First-principles data

Q: What does r²SCAN give for Sc2H2S (P63/mmc)?
A: The resistivity at 300 K is 27.5 μΩ cm.